Simulation summary

When tetragonal TiTaCrRu [P4mm] is calculated with r²SCAN, the states at Fermi level with spin-orbit coupling is 0.47 per eV per atom and the cohesive energy with spin-orbit coupling is 5.79 eV/atom.

We ran r²SCAN on hexagonal Fe2Pt [P63/mmc] and found that its states at Fermi level with spin-orbit coupling is 0.58 per eV per atom and its cohesive energy with spin-orbit coupling is 4.91 eV/atom.

We ran r²SCAN on monoclinic Ni4ZnSn [C2/m] and found that its states at Fermi level with spin-orbit coupling is 0.62 per eV per atom.

We ran r²SCAN on orthorhombic Ni4PdPt [Pmmm] and found that its states at Fermi level with spin-orbit coupling is 1.11 per eV per atom.

When Co2Ga2Sn [P-3m1] is calculated with r²SCAN, the states at Fermi level with spin-orbit coupling is 0.56 per eV per atom.

When orthorhombic PtAu3Zn8 [Fmmm] is calculated with r²SCAN, the states at Fermi level with spin-orbit coupling is 0.33 per eV per atom.

We ran r²SCAN on tetragonal Zr5HgIn4 [P4/mmm] and found that its states at Fermi level with spin-orbit coupling is 0.60 per eV per atom.

We ran r²SCAN on L12 Pt3Ag [Pm-3m] and found that its states at Fermi level with spin-orbit coupling is 0.83 per eV per atom.

We ran r²SCAN on orthorhombic ScCrCo2Sb2 [Pmn21] and found that its states at Fermi level with spin-orbit coupling is 0.47 per eV per atom.

When tetragonal Cu2Au2Sn [P4/mbm] is calculated with r²SCAN, the states at Fermi level with spin-orbit coupling is 0.25 per eV per atom.

When cubic TaVWMo [F-43m] is calculated with r²SCAN, the states at Fermi level with spin-orbit coupling is 0.86 per eV per atom.

We ran r²SCAN on tetragonal Sc4HfRh5 [P4/mmm] and found that its states at Fermi level with spin-orbit coupling is 0.50 per eV per atom and its cohesive energy with spin-orbit coupling is 5.88 eV/atom.

When tetragonal Ca3AuSn2 [P4/mmm] is calculated with r²SCAN, the states at Fermi level with spin-orbit coupling is 0.37 per eV per atom.

When trigonal La9Ru2Ir4 [P-3c1] is calculated with r²SCAN, the states at Fermi level with spin-orbit coupling is 0.53 per eV per atom and the cohesive energy with spin-orbit coupling is 5.36 eV/atom.

When rhombohedral V9W4 [R-3m] is calculated with r²SCAN, the states at Fermi level with spin-orbit coupling is 0.58 per eV per atom and the cohesive energy with spin-orbit coupling is 5.56 eV/atom.

When tetragonal Ir3PtGa4 [P4/mmm] is calculated with r²SCAN, the states at Fermi level with spin-orbit coupling is 0.22 per eV per atom.